Calculated properties

Within r²SCAN molecular dynamics, one impact of a neutral 25 eV Ar atom on (1̄11)-oriented hydroxylated monoclinic HfO₂ with 2.3 terminal OH per nm² and 2.3 bridging OH per nm² (impinging normally, impact parameters 0.89 Å (O, 1.8 Å below the top) and 1.97 Å (O, 1.3 Å below the top), slab 0 K, at the peak-force instant for the projectile) (remark: one trajectory, not a mean) is found to have a force F exerted on the projectile of 28.1 eV/Å, a separation between the projectile and its nearest Hf neighbour of 1.84 Å and a depth of the incident particle beneath the highest host atom (negative when above) of 0.90 Å. Within ωB97M-V//ωB97X-D3(BJ), the metathesis reaction SiH(CH₂CH₃)₂(CH₃) + Zn(C₂H₅)₂ → SiH(CH₂CH₃)₃ + Zn(C₂H₅)(CH₃) in the gas phase (remark: not checked against measurements) is found to have a ΔH_rxn at 298 K of -10.5 kJ mol⁻¹, a Gibbs free energy of the products relative to the reactants at 100 °C and 1 bar of -8.0 kJ mol⁻¹, a Gibbs free energy of the products relative to the reactants at 200 °C and 1 bar of -7.1 kJ mol⁻¹, a Gibbs free energy of the products relative to the reactants at 300 °C and 1 bar of -6.3 kJ mol⁻¹ and a Gibbs free energy of the products relative to the reactants at 400 °C and 1 bar of -5.4 kJ mol⁻¹. gaseous Nb(O)HEt2 (name: diethylhydridooxoniobium) was studied in binary-encounter-Bethe (BEB) theory on G0W0 levels//ωB97X-D3(BJ) (remark: not checked against measurements), where its σ_ion (total, electron impact, 70 eV) equals 19.6 Å², its σ_ion (total, electron impact, 100 eV) equals 19.0 Å², its σ_ion (total, electron impact, 200 eV) equals 15.1 Å², its σ_ion (total, electron impact, 500 eV) equals 8.84 Å² and its σ_ion (total, electron impact, 1000 eV) equals 5.36 Å². Within DFT-r2SCAN, an O atom (bonded to 1 In and 2 Zn; to 2 In and 2 Zn without the defect; 3.91 Å from the defect) at interstitial H (charge -1; as H on metal; nearest metals Zn at 1.7 Å, In at 1.9 Å, Zn at 2.2 Å, Zn at 3.3 Å and In at 3.5 Å) in amorphous oxide with a metal composition of In:Ga:Zn = 5:1:6 (remark: not checked against measurements; a learned potential made the glass; usually not the lowest form at this charge; without the cell's charged background, about 0.2 eV higher per unit of positive charge; with the core hole its sign may differ) is found to have an O 1s XPS binding energy shift (initial-state approximation) referenced to the mean of all O sites in the defect-free film of 0.10 eV and a change in the atom's initial-state O 1s binding energy on introducing the defect of -0.37 eV. Within DD-r²SCAN, a pair made of the O vacancy and a substitutional Al impurity at the Ga site in beta-gallia (space group C2/m) (Ga site with 6 O neighbours at a mean 2.00 Å and O site with 4 Ga neighbours at a mean 2.01 Å, magnetic moment 0 μ_B at q = +2 and 1 μ_B at q = +1, metastable configuration at q = +1) (remark: one charge is never the lowest (negative U); it has rearranged away from the named sites; the pair isn't bound at some charges; the host also self-traps holes; such barriers missed their lab check, and real ones can be far lower) is found to have a ΔEb for hole capture, q = +1 (classical, from potential energy curves along the configuration coordinate) of 2.20 eV. A Si atom (in C5H16NSi, which has no bond to the surface; bonded to N and 3 C) of reacted SiMe3(NMe2) (turned into C5H16NSi (with H from the slab, with no bond to the surface)) on α-quartz SiO2(10-10) with 7.6 vicinal silanols per nm² (coverage 0.76 per nm²) was studied in r²SCAN ΔSCF on r²SCAN+rVV10 geometries (remark: not checked against measurements; other products may be lower), where its ΔBE(Si 2p3/2) vs. Si bonded to N and 3 C in Me3SiNMe2(g) equals 1.43 eV, its initial-state contribution to the Si 2p3/2 core-level shift relative to Si bonded to N and 3 C in gaseous SiMe3(NMe2) equals 2.07 eV and its screening contribution to the Si 2p3/2 CLS with respect to Si bonded to N and 3 C in SiMe3(NMe2)(g) equals -0.64 eV. A Ga atom (with a share of the trapped electrons; neighbours O at 1.87, 1.91 and 1.93 Å; nearest metal Ga at 2.49 Å; 2.54 Å from the defect) at interstitial H (charge -1; as a hydroxyl; nearest metals Ga at 2.5 Å, Zn at 2.6 Å, Zn at 2.8 Å, Zn at 2.8 Å and Ga at 3.1 Å) in gallium zinc oxide (amorphous, 1 Ga per 1 Zn) was studied in DFT-r2SCAN (remark: such values missed their lab check; a learned potential made the glass; metals trap two of the electrons; includes a lasting rearrangement of the glass), where its nuclear quadrupole coupling constant C_Q of ⁷¹Ga equals -19.2 MHz and its EFG asymmetry parameter η equals 0.61. Within r²SCAN+rVV10//rev-vdW-DF2, the reaction N2H4* → NH2NH* + H* on Ru(0001) precovered with 3.1 Me-amd per nm² (1.59 nm² cell, Me-amd: N,N'-dimethylacetamidinate) (remark: the same calculation in rev-vdW-DF2 missed its lab check on clean surfaces' barriers; the clean surface's cell may differ in width) is found to have a change in apparent activation energy relative to the clean surface, both measured from the gas phase of 0.95 eV. Within DFT-r2SCAN, a Ga atom (bonded to 4 O; 3.47 Å from the defect) at interstitial H (charge +1; as a hydroxyl; nearest metals Zn at 2.5 Å, Zn at 2.5 Å, In at 2.6 Å, In at 2.7 Å and In at 2.8 Å) in amorphous oxide with a metal composition of In:Ga:Zn = 1:3:2 (remark: not checked against measurements; a learned potential made the glass; without the cell's charged background, about 0.2 eV higher per unit of positive charge; with the core hole its sign may differ) is found to have a Ga 1s XPS binding energy shift (initial-state approximation) referenced to the mean of all Ga sites in the defect-free film of 0.19 eV and a change in the atom's initial-state Ga 1s binding energy on introducing the defect of 0.08 eV. Within r²SCAN+rVV10, a (0001) slab in vacuum with 7 cation layers cleaved from bulk wurtzite AlN (space group P6_3mc) (2×2 cell of 33 Å², terminated by 3 OH⁻ (positive face) and 3 H⁺ (negative face), with 1 Al replaced by Y in the surface cation layer at the negative face) (remark: not checked against measurements; includes a lasting rearrangement of the host) is found to have a mean change on doping in the bond vectors of cation layer 1, counted from the polarization's positive face of 0.00 Å, a mean change on doping in the bond vectors of cation layer 2, counted from the polarization's positive face of 0.00 Å, a mean change on doping in the bond vectors of cation layer 3, counted from the polarization's positive face of 0.00 Å, a mean change on doping in the bond vectors of cation layer 4, counted from the polarization's positive face of 0.00 Å, a mean change on doping in the bond vectors of cation layer 5, counted from the polarization's positive face of 0.01 Å and a mean change on doping in the bond vectors of cation layer 6, counted from the polarization's positive face of 0.05 Å. A surface N atom (bonded to 2 H and Al, and to Zn of the adsorbate; donating an H bond to N; level with the adsorbate-free surface's top heavy atom) beside the adsorbed product of the step N-H* + ZnEt2 → N-ZnEt* + C2H6 on (101̄0) surface of AlN with one NH₂ group bound to each outermost aluminum atom and one hydrogen atom to each outermost nitrogen atom (θ = 1.08 nm⁻²) was studied in r²SCAN ΔSCF on r²SCAN+rVV10 geometries (remark: its lab check passed, but had no case like this; the product may have lower forms), where its EB(N 1s) (adsorbate-free surface E_vac = 0, calibrated to one experimental line) equals 402.52 eV, its XPS chemical shift of N 1s from the substrate component equals 1.65 eV, its ΔBE_initial(N 1s) vs. substrate peak equals 0.79 eV and its final-state contribution to the N 1s core-level shift relative to the substrate peak equals 0.86 eV. Within harmonic transition-state theory on RPBE//rev-vdW-DF2, the reaction HCN* → CN* + H* on Rh(100) is found to have a log10(k1/s⁻¹), forward step, T = 200 °C of 7.4, a log10(k1/s⁻¹), forward step, T = 300 °C of 8.5, a log10(k1/s⁻¹), forward step, T = 400 °C of 9.2, a log10 kb (s⁻¹ per site, unit coverages) at 300 °C of 6.4 and a log10 of the reactive sticking probability at 300 °C of 0.0. Within TASK, N replacing O near the interface of SiO₂ on the polar Al₀.₂₅Ga₀.₇₅N surfaces (interface 2 between Al₀.₂₅Ga₀.₇₅N (N face, (0001̄)) and amorphous SiO₂, 2.5 Å into the SiO₂, 2 Si nearest neighbours) (remark: one site in one model; includes a wider rearrangement of the stack; not converged with the cell's size; the same calculation in HSE06 missed its lab check) is found to have an ε(+3/+2) − E_VBM, Al₀.₂₅Ga₀.₇₅N of 0.52 eV and an ε(+2/+1) − E_VBM, Al₀.₂₅Ga₀.₇₅N of 0.19 eV. Within HSE06 on r²SCAN geometries, an O atom (of a hydroxyl; neighbours Zn at 1.97 Å (which has 4 O), Zn at 2.10 Å (3 O), Zn at 2.12 Å (4 O); H at 0.973 Å; 0.97 Å from the defect) at interstitial H (charge -1; as a hydroxyl; nearest metals Zn at 2.6 Å, Zn at 2.7 Å, Zn at 2.9 Å, Ga at 3.0 Å and In at 3.2 Å) in amorphous oxide with a metal composition of In:Ga:Zn = 1:3:6 (remark: such values missed their lab check; a learned potential made the glass; it may ionize in a larger cell; metals trap two of the electrons, and in HSE06 such forms are almost never as stable as charge +1) is found to have a ¹⁷O NMR quadrupolar coupling parameter C_Q of -7.04 MHz and an EFG asymmetry parameter η of 0.49. Within PBE0-D3(BJ)/SMD//B3LYP-D4 with no outer waters, the aqueous conversion of [Sb(C2H3O2)2(OH)(H2O)] (seesaw, singlet, ligand bound by 2 carboxyl O) to [Sb(C2H3O2)2(OH)] (seesaw, singlet, ligand bound by 3 carboxyl O) (balanced by liquid water; ligand, in any protonation state: acetate) (remark: not checked against measurements) is found to have a Gibbs energy change under standard-state conditions at 25 °C of -16.0 kJ mol⁻¹. Within B2GP-PLYP-D3(BJ)//ωB97X-D3(BJ), the gas-phase dissociative ionization SiCl₃(hmds) + e⁻ → SiCl₃ + hmds⁺ (rearranged) + 2 e⁻ (hmds: bis(trimethylsilyl)amido) (remark: not checked against measurements) is found to have a thermochemical onset at 0 K of 10.44 eV. Within DFT-r2SCAN, Mn on Al's site at the antiphase boundary on (110) in IrAl (space group Pm-3m) (with a shift of 1/2[1-11], after sliding sideways from the ideal structure) is found to have a magnetic moment of Mn at the site nearest the fault plane of 3.67 μB and a μ(Mn) far from the fault of 3.82 μB. A pair made of the Sc vacancy and a H interstitial defect in Al₃Sc (scandium trialuminide) (space group Pm3̄m) (in a hole beside the vacant site) was studied in LAK + defect scattering theory (remark: not checked against measurements), where its residual resistivity per atomic percent in the dilute limit equals 12.7 μΩ cm per at.%. A pair made of a substitutional N impurity at the O site and a substitutional Al impurity at the La site in hexagonal lanthanum(III) oxide (charge state 0, total spin 1/2, O site with CN = 6 (avg. O–La 2.73 Å), point group ≈ Cs) was studied in DD-PBE0 on HSE06 geometries (remark: this charge is never the stable one), where its N↑ − N↓ summed over all Al atoms equals 0.00 electrons, its N↑ − N↓ summed over all La atoms equals 0.05 electrons, its N↑ − N↓ summed over all N atoms equals 0.88 electrons and its N↑ − N↓ summed over all O atoms equals 0.07 electrons. Within PBEsol on r²SCAN geometries, Zn migration by the vacancy mechanism in MoC (space group P-6m2) (on Mo's site, paired with a vacancy of Mo, rich limits set by the pure elements or spontaneous vacancies, ignoring other compounds) (remark: the same calculation in r2SCAN missed its lab check; diffusion in real samples may be far faster) is found to have an activation energy of diffusion with equilibrium vacancies, Mo-rich of 8.70 eV and an activation energy of diffusion with equilibrium vacancies, C-rich of 8.25 eV. An O atom (in O2Ru; bonded to Ru) of reacted RuO4 (split into ClO2Ru (with Cl from the slab, on Si) and 2 × O (on Si)) on Si(111):Cl with a single Cl on every topmost Si atom (θ = 0.87 nm⁻²) was studied in r²SCAN on r²SCAN+rVV10 geometries (remark: other products may be lower), where its Bader charge on O in the ground state equals -0.52 e. A zirconium–oxygen divacancy in HfZrO₄ (hafnium zirconate) (space group Pc) (at an O site coordinated by 2 Hf and 2 Zr (mean distance 2.19 Å), magnetic moment 0 μB in charge state +2 and 1 μB in charge state +1, metastable configuration in charge state +1) was studied in DD-r²SCAN (remark: a lower electronic state was found; such values missed their lab check), where its vertical optical emission energy, conduction band to defect, charge +2 before capture equals 0.50 eV. Within HISS, interstitial O near the a-HfO₂/a-SiO₂ interface (amorphous HfO₂ side of interface 2, depth 2.1 Å, bound to 1 Hf and 1 Si in the 0 charge state, 2 Hf and 1 Si in the -2 state) (remark: one site in one model; shallow levels aren't counted; the defect moves or rebonds away from this site; its depth differs with its charge) is found to have a stable defect charge at EF − EV = 0, with EV that of a-HfO₂ of 0.00 e and a stable defect charge for the Fermi level at the bottom of the conduction band of amorphous HfO₂ of -2 e. Within harmonic transition-state theory on RPBE//rev-vdW-DF2, the reaction Hf(NH2)CpCl3* → HfCp(NH)Cl3* + H* on Hf/N-terminated HfN(100) is found to have a log10(k1/s⁻¹), forward step, T = 200 °C of 1.8, a log10(k1/s⁻¹), forward step, T = 300 °C of 3.6, a log10(k1/s⁻¹), forward step, T = 400 °C of 5.0 and a log10 kb (s⁻¹ per site, unit coverages) at 300 °C of -5.2. Within LAK on r²SCAN geometries, an H atom (neighbours Zn at 1.62 Å (which has 3 O), Zn at 1.71 Å (3 O); nearest O at 2.53 and 2.73 Å) at interstitial H (charge -1; as H on metal; nearest metals Zn at 1.6 Å, Zn at 1.7 Å, Zn at 2.5 Å, Zn at 3.0 Å and Ga at 3.0 Å) in gallium zinc oxide (amorphous, 1 Ga per 5 Zn) (remark: such values missed their lab check, which had only other elements; a learned potential made the glass; usually not the lowest form at this charge; includes a lasting rearrangement of the glass) is found to have a ²H quadrupolar coupling constant (C_Q) of 0.061 MHz and an EFG asymmetry parameter η of 0.53. Within r²SCAN+rVV10, Ru(EtCp)2 adsorbed on fluorinated bixbyite In2O3(111), with 3.4 bridging F per nm² (not dissociated, surface concentration 0.56E14 cm-2) is found to have a surface deformation energy of 0.11 eV, an adsorbate distortion energy of 0.08 eV, an interaction energy (E_int) of the distorted fragments, adsorbate and surface of -1.58 eV and a non-local van der Waals contribution to the adsorption energy of -0.71 eV. the reaction Ir(CH2CHCH2)(CO)3(g) + 7 H2O2(g) → Ir(s) + 3 CO2(g) + 3 CO(g) + 3/2 H2(g) + 8 H2O(g) was studied in r²SCAN+rVV10//rev-vdW-DF2 (remark: this method missed its lab check, putting depositions too far uphill), where its reaction energy without zero-point or thermal corrections equals -20.12 eV, its reaction free energy at 200 °C with each gas at 1 bar equals -25.35 eV, its reaction free energy at 300 °C with each gas at 1 bar equals -26.33 eV and its reaction free energy at 400 °C with each gas at 1 bar equals -27.28 eV. Vacancy-mediated migration of Pd in Al1 N1 Ti2 (space group P6₃/mmc) (substitutional on the Al site, paired with V_Al) was studied in PBEsol on r²SCAN geometries (remark: the same calculation in r2SCAN missed its lab check), where its activation energy for diffusion with a frozen-in vacancy concentration equals 0.87 eV. Within DFT-r2SCAN, the Σ3 (111)[11̄0] symmetric tilt CSL boundary in CsCl-type NiAl with Al substituted by Mg (solute coverage of one atom per 0.57 nm²) (remark: not checked against measurements) is found to have a solute binding energy at the most stable site relative to a substitutional site in bulk NiAl, negative if bound of -0.33 eV. a free-standing (001) film of 6 cation layers cut from monoclinic (P21/c) ZrO2 (2×1 cell, bare, doped with 1 La for Zr and 1 F for O per 54 Å² cell, dopants in the second cation layer) was studied in LDA on r²SCAN+rVV10 geometries (remark: the same calculation in r2SCAN+rVV10 missed its lab check), where its energy change on moving La from the middle of the film to the given site (negative if favorable) equals -0.360 eV per La. Within ωB97M-V/SMD//B3LYP-D4, the aqueous cleavage of the Si-Si bond of Si(OH)3-SiH2PH2 (a cluster model of phosphorus-doped silicon) by water (extra explicit H2O: 3, medium: pure water, mechanism: associative) (remark: this method missed its lab check; the change with temperature is unreliable) is found to have an overall free-energy barrier ΔG‡ (80 °C, largest climb from the reactants or any earlier minimum) of 104.7 kJ mol⁻¹, a base-10 logarithm of the per-bond Eyring rate (s⁻¹) in neat water at 80 °C of -2.6, an overall free-energy barrier ΔG‡ (160 °C, largest climb from the reactants or any earlier minimum) of 119.7 kJ mol⁻¹ and a base-10 logarithm of the per-bond Eyring rate (s⁻¹) in neat water at 160 °C of -1.5. A C atom (bonded to 2 O and C, and to N of the surface) of intact adsorbed EtCOOH on bare cubic TaN(100), distorted (coverage 0.65 per nm²) was studied in PBEsol ΔSCF on r²SCAN+rVV10 geometries (remark: not checked against measurements; the thin slab distorts; the surface is metastable, as it has a lower form; the slab is probably too thin, so it may be 0.4 eV off; at best metastable, as a reacted form is lower), where its ΔBE (C 1s, adsorbate-free surface WF added) vs. C bonded to 2 O and C in EtCOOH gas equals -2.58 eV.